First-principles data

Within r²SCAN, HgZnS2 in R3m is found to have a frequency of the lowest Γ-point optical mode (negative values denote imaginary frequencies) of 36.78 cm⁻¹, a lattice thermal conductivity at 300 K, averaged over x, y and z of 1.872 W/mK, a κ_L (⊥ c, 300 K) of 2.138 W/mK and an isotropic average of the lattice thermal conductivity tensor at 300 K in the absence of isotopic disorder of 1.901 W/mK.

hexagonal KClF2 in P6_3/mmc, No. 194 was studied in PET-MAD-S 1.6 (machine-learned potential), where its frequency of the lowest Γ-point optical mode (negative values denote imaginary frequencies) equals -30.08 cm⁻¹.

Within SevenNet-0 (machine-learned potential), orthorhombic Ti5Ga in Cmmm, No. 65 (uniaxial strain ε = +1% along [001]) (remark: doubtful: it relaxed to a cell whose proportions differ from the given one's by over 8%) is found to have a frequency of the lowest Γ-point optical mode (negative values denote imaginary frequencies) of 87.02 cm⁻¹.

hexagonal TiPtAl in P6_3/mmc, No. 194 was studied in PBEsol, where its frequency of the lowest Γ-point optical mode (negative values denote imaginary frequencies) equals 74.47 cm⁻¹.